Computed values

When V_N near the interface of coherently strained Al0.5Ga0.5N on GaN(0001) (6.0-Å depth in Al0.5Ga0.5N relative to interface 1, where Al0.5Ga0.5N meets the (0001) Ga-face of GaN, 2 bonds to Al and 2 to Ga) is calculated with HSE06 (remark: one site in one model; a metastable level; this method missed its lab check), the trap energy E_T − E_v in GaN band-edge reference, vertical transition +2 → +1 is 1.68 eV, the E(q = +1, geometry of q = +2) − E(q = +1, relaxed geometry) is 1.08 eV and the ΔQ between the relaxed geometries of charge states +2 and +1 is 3.4 amu^½ Å.